{"compound": "beta′-Mg9Si5", "system": "zinc replacing silicon (Zn(Si)) (site 2 of 3), 1 of 10 replaced", "method": "HISS", "density of states within about 0.4 eV of the Fermi energy [states/eV per atom]": 0.191}